{"compound": "amorphous InGaZnO4 of low density (5.53 g/cm³)", "system": "O atom (bonded to 1 In, 1 Ga and 2 Zn; 2.77 Å from the defect) at interstitial H (charge -1; as a hydroxyl; nearest metals Zn at 2.4 Å, Zn at 2.6 Å, In at 2.8 Å, Zn at 3.2 Å and In at 3.3 Å)", "method": "r2SCAN meta-GGA", "remark": "such values missed their lab check; a learned potential made the glass; metals trap two of the electrons, and in HSE06 such forms are almost never as stable as charge +1; the sign means little, as η is near 1", "quadrupole coupling C_Q of ¹⁷O [MHz]": -2.04, "field-gradient asymmetry η": 0.94}